Simulation summary

GGA-PBEsol run on orthorhombic Sc3Zr3Ru3Cu2Pt [Imm2, No. 44] finished: density = 8.557 g/cm^3, mean distance to the closest neighbouring atom = 2.773 Å, lattice parameter a = 4.560 Å, unit-cell edge length b = 13.69 Å, lattice constant c = 6.429 Å, average bond length from Pt to its 8 closest atoms = 2.808 Å
r²SCAN run on cubic Mg2NiAg [Fm-3m, No. 225] finished: density = 5.651 g/cm^3, mean distance to the closest neighbouring atom = 2.738 Å, lattice parameter a = 6.324 Å, mean bond length between the Ni site and its 8 nearest neighbours = 2.738 Å
r²SCAN run on PtZn3 [P4/mmm] finished: density = 11.31 g/cm^3, mean distance to the closest neighbouring atom = 2.666 Å, lattice parameter a = 2.852 Å, lattice constant c = 7.062 Å, mean bond length between the Zn site and its 12 nearest neighbours = 2.744 Å
r²SCAN run on tetragonal Ge4S2SeTe [P4mm, No. 99] finished: density = 5.067 g/cm^3, mean distance to the closest neighbouring atom = 2.522 Å, lattice parameter a = 4.001 Å, lattice constant c = 11.49 Å, mean bond length between the Ge site and its 6 nearest neighbours = 2.860 Å
r²SCAN run on cubic Li3PSe4 [P-43m, No. 215] finished: density = 2.503 g/cm^3, mean distance to the closest neighbouring atom = 2.350 Å, lattice parameter a = 6.248 Å, avg. 1NN shell distance (Se site) = 2.211 Å
r²SCAN run on CsRbH2I4 [I422] finished: density = 3.707 g/cm^3, mean distance to the closest neighbouring atom = 2.412 Å, lattice parameter a = 8.305 Å, lattice constant c = 9.456 Å, mean bond length between the Rb site and its 8 nearest neighbours = 3.906 Å
GGA-PBEsol run on rhombohedral Sr2ZrPbO6 [R3, No. 146] finished: density = 6.652 g/cm^3, mean distance to the closest neighbouring atom = 2.168 Å, lattice parameter a = 5.875 Å, lattice constant c = 14.27 Å, average bond length from Sr to its 6 closest atoms = 2.627 Å
r²SCAN run on YIn2Ga2N5 [Imm2] finished: density = 6.147 g/cm^3, mean distance to the closest neighbouring atom = 2.065 Å, lattice parameter a = 3.424 Å, unit-cell edge length b = 3.431 Å, lattice constant c = 24.28 Å, mean bond length between the Y site and its 4 nearest neighbours = 2.220 Å
r²SCAN run on ScAsO4 [P21/c] finished: density = 4.883 g/cm^3, mean distance to the closest neighbouring atom = 1.859 Å, lattice parameter a = 5.442 Å, unit-cell edge length b = 4.577 Å, lattice constant c = 5.336 Å, conventional unit cell angle β = 109.8 °
r2SCAN+D3(BJ) run on trigonal AlGa2P3Ge3S3 [P31m, No. 157] finished: density = 3.627 g/cm^3, mean distance to the closest neighbouring atom = 2.318 Å, lattice parameter a = 6.254 Å, lattice constant c = 7.752 Å, average bond length from Al to its 4 closest atoms = 2.330 Å, average bond length from Ga to its 4 closest atoms = 2.361 Å
HSE run on monoclinic Ba4SiGeTe8 [Pm, No. 6] finished: density = 5.157 g/cm^3, mean distance to the closest neighbouring atom = 2.812 Å, lattice parameter a = 7.688 Å, unit-cell edge length b = 7.677 Å, lattice constant c = 9.603 Å, conventional unit cell angle β = 108.3 °
HSE run on tetragonal MgK2ZnH4F2 [I4/mmm, No. 139] finished: density = 2.727 g/cm^3, mean distance to the closest neighbouring atom = 2.034 Å, lattice parameter a = 5.426 Å, lattice constant c = 8.685 Å, average bond length from F to its 2 closest atoms = 2.171 Å, average bond length from H to its 2 closest atoms = 1.918 Å